Simulation summary

Formula	Symmetry	System	Functional	Remark	Result
S1 Se1 Zr1	R3m, no. 160	-	PBE+D3(BJ)	-	Fermi velocity averaged over the Fermi surface 1.795 10⁵ m/s
Hf1 N2 Zr1	P-6m2, no. 187	-	GGA-PBE	doubtful	Fermi velocity averaged over the Fermi surface 4.638 10⁵ m/s
L10 NiCu	P4/mmm, no. 123	-	GGA-PBEsol	-	Fermi velocity averaged over the Fermi surface 2.942 10⁵ m/s
B1 N1 Ni1 P1	P-6m2, no. 187	(0001) plane strained biaxially by +2.4%, remaining dimensions unchanged	LDA	doubtful	Fermi velocity averaged over the Fermi surface 2.784 10⁵ m/s
WMoNi2	Pmm2	-	LDA	doubtful	Fermi velocity averaged over the Fermi surface 3.320 10⁵ m/s
Ge1 N2 Zn1	P-6m2, no. 187	-	r²SCAN+D3(BJ)	-	Fermi velocity averaged over the Fermi surface 3.495 10⁵ m/s
NiCoO2	R-3m	-	GGA-PBE	-	Fermi velocity averaged over the Fermi surface 2.257 10⁵ m/s
rock-salt SnSb	Fm-3m	-	MS2	-	Fermi velocity averaged over the Fermi surface 13.66 10⁵ m/s; isotropic shear modulus μ (Hill approximation) 29.52 GPa; E_Hill 76.58 GPa; C11 146.7 GPa; C12 20.99 GPa; C44 16.83 GPa
delta-TaN	Fm-3m	-	LAK	-	Fermi velocity averaged over the Fermi surface 10.16 10⁵ m/s
hcp Sn	-	P = 4.5 GPa	BLYP	doubtful	Fermi velocity averaged over the Fermi surface 12.07 10⁵ m/s
Cu3Au-type ScPt3	-	-	LDA	doubtful	Fermi velocity averaged over the Fermi surface 4.037 10⁵ m/s
N2 Nb1 Ti1	P4/mmm, no. 123	-	GGA-PBEsol	doubtful	Fermi velocity averaged over the Fermi surface 7.687 10⁵ m/s
Bi1 In1 S2	P-6m2, no. 187	P = 1.5 GPa	AM05	-	Fermi velocity averaged over the Fermi surface 3.987 10⁵ m/s
InGaNSb	P3m1	+1% biaxial strain in the (0001) plane, other dimensions held	r²SCAN	doubtful	Fermi velocity averaged over the Fermi surface 4.308 10⁵ m/s
Ag1 Ni1	R-3m, no. 166	P = 1.5 GPa	PW91	-	Fermi velocity averaged over the Fermi surface 3.325 10⁵ m/s; largest on-site spin moment 0.289 μ_B
Cd1 Pb1 Zn2	F-43m, no. 216	-	PBE+D3(BJ)	-	Fermi velocity averaged over the Fermi surface 10.15 10⁵ m/s